Simulation summary

carbon in place of silicon close to where SiO2 meets the polar surfaces of the 4H polytype of SiC, in 4H-SiC, 3.8 Å from C-face SiO2/4H-SiC(000-1) interface 2, site coordinated by 4 C; TASK (remark: one site in one model; one charge is only metastable; its depth differs with its charge; the same calculation in HSE06 missed its lab check); +1/0 CTL referenced to the 4H-SiC VBM -0.44 eV
carbon dangling bond (three silicon neighbors) with added fluorine near the interface between Al2O3 and the (0001) face of 4H-SiC, distance from interface 2 1.0 Å, within 4H-SiC, (000-1) C-face in contact with Al2O3; HISS (remark: one site in one model; a lower structure may be missing; the passivant doesn't stay bonded at the defect; the defect moves or rebonds away from this site; the same calculation in HSE06 missed its lab check); 0/-1 CTL referenced to the 4H-SiC VBM 1.10 eV; -1/-2 CTL referenced to the 4H-SiC VBM 1.61 eV